Simulation summary

At the a collision-limit estimate on PBE0-D3(BJ) level, the gas-phase reaction SnCl3(NCO) → SnCl3 + NCO (remark: not checked against measurements) shows a log10 of the upper limit to the high-pressure-limit rate constant (s⁻¹) at 200 °C of -18.5, a log10 of the upper limit to the high-pressure-limit rate constant (s⁻¹) at 300 °C of -12.1 and a log10 of the upper limit to the high-pressure-limit rate constant (s⁻¹) at 400 °C of -7.6.
At the ωB97M-V/SMD//B3LYP-D4 level, the aqueous cleavage of the Si-Si bond of Si(OSiH3)(SiH3)(OH)-SiH3 (a cluster model of silicon with oxygen) by HF2⁻ (3 further explicit waters, etchant at 1 mol/L, associative path) (remark: this method missed its lab check) shows a ΔE_elec of the reactant complex vs. separated reactants of -45.5 kJ mol⁻¹, an E_elec rel. to isolated reactants (TS1, Si-F formation, 2 × H transfer) of -31.5 kJ mol⁻¹, an electronic energy of formation of the first intermediate (adduct) from the isolated reactants of -36.9 kJ mol⁻¹, an Eel(TS2, Si–Si breaking) − Eel(separated reactants) of -18.4 kJ mol⁻¹, an electronic energy of the second intermediate (bond cleaved, new group on the central atom) relative to the separated reactants of -21.0 kJ mol⁻¹ and an E_elec(TS3, H transfer) − ΣE_elec(isolated reactants) of -18.1 kJ mol⁻¹.
At the HISS level, O interstitial near the amorphous SiO2/amorphous InGaZnO4 interface (1.1 Å into the amorphous InGaZnO4 from interface 2, bonded to 3 In at charge +2, bonded to 1 Ga + 2 Zn at charge -2, Fermi level at the VBM of amorphous InGaZnO4, against O2 molecules) (remark: one site in one model; not checked against measurements) shows an E_form(q = -1) of 3.36 eV.
According to r²SCAN+rVV10, a Ru cluster of 3 atoms on the Si(111) surface, each top Si site bearing a single CH3 (lowest heaped or upright form) has a smallest Ru-Ru separation within the cluster of 2.32 Å, a d_min(H_surf) of 2.16 Å, a Σq_Bader over the cluster atoms of 0.03 e, a net Hirshfeld spin moment of the cluster of 7.8 Bohr magnetons and an adhesion energy of the cluster to the support, without cluster relaxation energy (positive = attractive) of 0.94 eV.
At the LAK on r²SCAN geometries level, a Ga atom (neighbours O at 1.81, 1.81, 1.85 and 1.86 Å; nearest metal Zn at 2.86 Å; 4.75 Å from the defect) at an O vacancy (charge +1; the missing O was bonded to 1 Ga and 2 Zn; nearest metals Ga at 1.8 Å, Zn at 2.1 Å, Zn at 2.2 Å, Ga at 2.9 Å and Ga at 3.3 Å) in a-Ga-Zn-O (cation ratio Ga:Zn = 1:1) (remark: not checked against measurements; a learned potential made the glass; the isotropic part lacks core polarization; this form is never the stable one in HSE06) shows a ⁶⁹Ga Fermi-contact hyperfine constant of 100 MHz, a smallest-magnitude principal component of the ⁶⁹Ga HFC tensor of 94.0 MHz, an intermediate-magnitude principal component of the gallium-69 hyperfine interaction of 94.0 MHz and a principal ⁶⁹Ga HFCC (largest in magnitude) of 112 MHz.
According to r²SCAN+rVV10, monoclinic (P21/c) ZrO2 with Gd on 12.5% of the cation sites and compensating vacancies on 3.12% of the O sites (clamped to the polar phase's (001) plane at -2% biaxial strain, in its own lowest orientation, one quasi-random Zr28Gd4O62 cell) has a Gd effective coordination number of 6.6, a mean bond length at Gd sites of 2.297 Å, a Zr effective coordination number of 6.4, a mean bond length at Zr sites of 2.118 Å, an O effective coordination number of 3.3 and a mean bond length at O sites of 2.131 Å.
At the HSE06 on r²SCAN geometries level, an O atom (bonded to 2 In and 2 Zn; 3.25 Å from the defect) at an O vacancy holding one H (charge +1; as H on metal; the missing O was bonded to 2 In and 2 Zn; nearest metals Zn at 1.7 Å, In at 2.5 Å, In at 2.7 Å, Zn at 2.8 Å and Ga at 3.1 Å) in amorphous indium gallium zinc oxide with an atomic ratio of In:Ga:Zn = 5:1:3 (remark: such values missed their lab check; a learned potential made the glass; includes a lasting rearrangement of the glass) shows a nuclear quadrupole coupling constant C_Q of ¹⁷O of 2.51 MHz.
At the one-shot HSE06 on r²SCAN+rVV10 orbitals and geometries level, a free-standing (112)-oriented anatase TiO2 film (I41/amd, 6 cation layers thick) (with 1 HCl taken up on each face per 29 Å² cell) (remark: not checked against measurements; sensitive to the arrangement of H; one-shot gaps come out too wide in this compound; the k-mesh can miss a band edge) shows a depth of the conduction band minimum below the vacuum level, averaged over both faces of 5.11 eV and a theoretical Eg (counting any surface states) of 4.10 eV.
According to r²SCAN+rVV10, SiF2 adsorbed on the hydroxylated (0001) surface of α-Al2O3, with 15.3 bridging OH groups per nm² (coverage 0.73 per nm², intact) has a min. d(Si–O), adsorbate Si to surface O of 1.85 Å, a min. d(H···F), H-bond with surface O-H as the donor of 2.12 Å and a largest change in Si–F bond distance upon adsorption of 0.050 Å.
At the HSE06-D3(BJ)//r²SCAN+rVV10 level, (1,3-cyclohexadiene)(p-cymene)ruthenium adsorbed on a full inhibitor layer of (dimethylamino)trimethylsilane (bound by SiMe3(NMe2) + H* → SiC3H9* + C2H7N; 0.7 per nm²) on methyl-terminated amorphous SiO2 with residual OH (2.8 Si-CH3 and 1.4 OH per nm²), a model of SiOCH (1.45 nm² cell) (remark: not checked against measurements; one patch of a glass that a learned potential made; the slab may have a lower form) shows a non-dissociative adsorption energy (negative if bound) of -0.90 eV.
At the r²SCAN+rVV10 level, Au_2 supported on non-terminated Ge(100) with a p(2×2) buckled-dimer structure (lowest flat-lying form) (remark: may include a change of the surface itself) shows a smallest Au-Au separation within the cluster of 3.26 Å, a d_min(Ge_surf) of 2.47 Å, a Σq_Bader over the cluster atoms of -0.59 e, a net Hirshfeld spin moment of the cluster of 0.0 Bohr magnetons and an adhesion energy of the cluster to the support, without cluster relaxation energy (positive = attractive) of 5.35 eV.
At the rev-vdW-DF2//r²SCAN+rVV10 level, the reaction O-H* + Ti(OiPr)4 → O-Ti(OiPr)3* + iPrOH (first ligand exchange) on hydroxylated monoclinic HfO2(-111), with 2.3 terminal OH and 2.3 bridging OH per nm² (1.31 nm² cell) (remark: r2SCAN+rVV10 missed its lab check on barriers) shows a transition-state energy relative to the adsorbed state of 0.71 eV, an ETS − E(separated reactants) of -2.02 eV and an Ea,rev (from adsorbed products) of 0.10 eV.
According to rev-vdW-DF2, the reaction CCHCH2CC* → CCHCHCC* + H* on Ru(0001) (remark: this method missed its lab check) has an ETS − EIS, with the adsorbed reactant as initial state of 0.80 eV.
At the ωB97M-V//ωB97X-D3(BJ) level, the gas-phase dissociation AlCl2(OPh)⁺ → AlCl(OPh)⁺ + Cl (remark: not checked against measurements) shows a reaction energy for dissociation at 0 K of 4.16 eV.
At the LAK on r²SCAN geometries level, an In atom (bonded to 5 O at 2.04 to 2.14 Å) in amorphous InGaZnO4 of low density (5.24 g/cm³) (defect-free, quenched sample 4) (remark: such values missed their lab check, which had only other elements; a learned potential made the glass) shows a ¹¹⁵In quadrupolar coupling constant C_Q of 211 MHz.
According to r²SCAN+rVV10, the reaction SiCl2(g) → SiCl2* (addition to dangling bonds; the Si atom bridges the two sites) at an atom of a step's edge and the lower terrace's nearest (bare Si and bare C) on 4H-SiC(000-1) with single-bilayer steps and hydrogen passivation everywhere but the reaction site (2.62 nm² cell) has a transition-state interatomic distance of the Si–Si bond made in the reaction of 2.46 Å, a d(Si–C) at the TS (bond formed) of 3.38 Å and a lower bound on the imaginary mode frequency at the first-order saddle point of 208 cm⁻¹.